Computed values

Task: estimate the scalar-relativistic r2SCAN result for an isolated system of one neutral rhodium atom and one neutral lead atom (lowest potential curve found, separated-atom asymptote set to zero) (remark: not checked against measurements).
Answer: interatomic potential energy U(r) at r = 0.9 Å 485.2 eV and interatomic potential energy U(r) at r = 1 Å 307.6 eV

Task: estimate the r2SCAN+rVV10 result for lone ruthenium atom on a free-standing one-layer 1H-WSe<sub>2</sub> membrane with one missing Se atom in the top face (relaxed adsorption geometry, approach from above, periodic sheet of 80 atoms).
Answer: absolute HOMO level on the vacuum scale, atom side -4.77 eV and lowest unoccupied level relative to vacuum on the atom side -3.85 eV